Computed values

| formula | case | theory | remark | log10 of the forward rate constant in s⁻¹ (200 °C) | log10 of the forward rate constant in s⁻¹ (300 °C) | log10 of the forward rate constant in s⁻¹ (400 °C) |
|---|---|---|---|---|---|---|
| the reaction O3* → O2* + O* on Rh(111) precovered with 9.9 CO per nm² | 1.01 nm² cell | harmonic transition-state theory on r2SCAN+rVV10//rev-vdW-DF2 | the same calculation in rev-vdW-DF2 missed its lab check on clean surfaces' barriers; it may split as it lands; the slab's lower magnetic state isn't used | 12.9 | 12.9 | 12.9 |